[r2SCAN+rVV10] AlBe2CdCuTe5 in P1, #1: incompressibility = 55 GPa